At the r2SCAN+U level, triclinic FeLi₄SbTe₂O₁₂ in #1 shows a calculated band-gap energy (incl. SOC) of 2.40 eV.